* Ba2 Os1 P2 (space group I4/mmm), at 4 GPa: r2SCAN meta-GGA density of states within about 0.2 eV of the Fermi level 0.421 states/eV per atom, spin polarisation near the Fermi level -43.03 %, largest spin moment on one atom 0.394 μB
* Ru1 Ta5 (space group C2/m), -0.5% biaxial strain in the (001) plane: BEEF-vdW density of states within about 0.2 eV of the Fermi level 0.716 states/eV per atom